Task: estimate the PBEsol result for HfO2: monoclinic HfO2 with 2 N and 1 O added, structure ea1f0c.
Answer: energy relative to the starting structure -3.72 eV

Q: What does PBEsol give for Si: the Si(001) surface with 1 O, 1 Si and 1 H added, structure fd48ff?
A: The energy relative to the starting structure is -1.50 eV.

Q: What does PBEsol give for Cu: the Cu(111) surface with 1 Cu, 2 O and 1 S added, structure d87a44?
A: The energy relative to the starting structure is -0.54 eV.

Q: What does PBEsol give for MoS2: monolayer MoS2 with 3 H added and 1 S removed, structure 5a208f?
A: The energy relative to the starting structure is -1.46 eV.

Task: estimate the r²SCAN result for SiO2: α-quartz with 1 N and 1 O added, in charge state −2, structure 6cf45c.
Answer: energy relative to the starting structure -0.77 eV

Q: What does r²SCAN give for SiC: 4H-SiC with 1 C, 1 N and 1 O added, and 2 Si removed, structure 06467b?
A: The energy relative to the starting structure is -0.67 eV.

Q: What does r²SCAN give for MoTe2: monolayer MoTe2 with 3 Mo added, structure 31c1c0?
A: The energy relative to the starting structure is -0.78 eV.

Q: What does PBEsol give for GaAs: GaAs with 3 As removed, in charge state −1, structure 77fd20?
A: The energy relative to the starting structure is -0.32 eV.

Task: estimate the r²SCAN result for Ru: the Ru(0001) surface with 1 F and 2 H added, structure c3e114.
Answer: energy relative to the starting structure -3.56 eV

Q: What does PBEsol give for InSe: monolayer InSe with 1 F and 2 O added, structure 3ff5ff?
A: The energy relative to the starting structure is -3.75 eV.

Q: What does PBEsol give for GaN: GaN with 1 C and 1 Mg added, and 2 Ga and 1 N removed, in charge state −2, structure 432fb5?
A: The energy relative to the starting structure is -1.10 eV.

Q: What does r²SCAN give for MgO: MgO with 2 B and 1 H added, and 2 Mg removed, in charge state +1, structure 1b59aa?
A: The energy relative to the starting structure is -2.84 eV.

Q: What does r²SCAN give for In2O3: In2O3 with 1 F and 2 H added, structure a66fb0?
A: The energy relative to the starting structure is -0.75 eV.

Q: What does r²SCAN give for Al2O3: the α-Al2O3(0001) surface with 1 O and 3 H added, structure 4775a2?
A: The energy relative to the starting structure is -0.88 eV.

Q: What does PBEsol give for GaSb: GaSb with 2 Si added, and 1 Ga and 2 Sb removed, in charge state −2, structure ac01a5?
A: The energy relative to the starting structure is -0.67 eV.

Task: estimate the PBEsol result for Ge: germanium with 1 B and 1 N added, and 3 Ge removed, in charge state −1, structure 3ca56a.
Answer: energy relative to the starting structure -0.17 eV

Task: estimate the r²SCAN result for InP: the InP(110) surface with 2 O and 4 H added, and 1 P removed, structure 96f655.
Answer: energy relative to the starting structure -0.54 eV